First-principles data

Crystal; Space group; System; Theory; Remark; Result
Al on N's site in a stack of amorphous HfO2 and amorphous SiO2 between TiN(001) electrodes with 1.7 more O per nm²; -; 2.3 Å from the electrode's outer plane at interface 1 (with the amorphous HfO2), at a site bonded to 5 Ti, 8.6×10¹³ per cm²; LAK; "one site in one model; the defect moves or rebonds away from this site; includes another atom's leaving its site; unstable Bader basins"; q_B(Al), the net Bader charge 2.50 e
TiN; Fm-3m, No. 225; pure shear stress on the (110) plane in the [001] direction; RPBE; "the same calculation in r2SCAN missed its lab check; in r2SCAN an instability sets in before the peak"; theoretical strength in shear τ_th (first local maximum of the Cauchy stress) 55.8 GPa
RuAl(110) (clean surface); -; "Zn atom (in C2H5Zn; bonded to C, and to 2 Ru of the surface) of reacted ZnEt2 (split into C2H5Zn (on Ru) and C2H5 (on Ru)), surface coverage 1.00 nm⁻²"; RPBE ΔSCF on r²SCAN+rVV10 geometries; "its lab check passed, but had no case like this; its calibration, in a metal, may not carry over; other products may be lower"; Zn 2p3/2 binding energy (referenced to the Fermi level, calibrated to one measured line) 1020.88 eV
amorphous oxide with a metal composition of In:Ga:Zn = 2:1:1; -; "O atom (bonded to 2 In and 1 Ga; 3.01 Å from the defect) at an O vacancy (charge 0; the missing O was bonded to 2 In and 2 Zn; nearest metals Zn at 1.6 Å, Zn at 1.9 Å, In at 2.1 Å, In at 2.5 Å and Ga at 3.4 Å)"; LAK on r²SCAN geometries; "such values missed their lab check; a learned potential made the glass"; NQCC C_Q for ¹⁷O 4.26 MHz
the second transition state in the aqueous oxidation of the Si-Si bond of Si(GeH3)2(OH)-SiH3 (a cluster model of SiGe) by HO2⁻; -; "3 further explicit waters, etchant at 1 mol/L, multistep oxidation; at this point: Si-O forms, Si-Si breaks, O-O breaks and 2 H transfers"; ωB97M-V/SMD//B3LYP-D4; -; "Wiberg index of the scissile Si–Si bond to the leaving group 0.73; IAO partial charge of the central Si 0.88 e; leaving-silicon IAO charge 0.33 e"
amorphous SiO2 with an OH coverage of 4.1 nm⁻²; -; etch step (*O)3SiF + H2O(g) → (*O)2SiF(OH) + *OH (H2O breaking the Si-O back bond), initial Si site coordination: 1 F at 1.59 Å + 3 O at 1.60/1.63/1.63 Å, A_cell = 1.45 nm²; RPBE//r²SCAN+rVV10; "r2SCAN+rVV10 missed its lab check on barriers; one patch of a glass that a learned potential made; one site of one small amorphous model; the reference surface relaxed to a lower form; the surface is metastable, as it has a lower form"; "activation energy from the adsorbed state 1.49 eV; ΔE_TS (relative to the separated reactants) 1.12 eV; reverse barrier 2.07 eV"
the product complex of the gas-phase reaction CoCp(CO)2 + Si(NH2)4 → Co(NHSi(NH2)3)(CO)2 + CpH; -; "singlet; second reactant: a molecular model of an amino group; surface modeled: silicon nitride"; PW6B95-D3(BJ)//ωB97X-D3(BJ); not checked against measurements; H_rel (298 K, separated reactants as zero) 86.5 kJ/mol
ZrO2; P42/nmc; interstitial W, in the growth that favours it most, with chemical potentials relative to the elements of 0 eV for W; r²SCAN with HSE06 band edges; "a lower state may be missing; an unsure finite-size correction; not checked against measurements"; "defect formation energy ΔH_D,q (q = +6, E_F = E_V) -13.82 eV; defect formation energy ΔH_D,q (q = +4, E_F = E_V) -8.53 eV"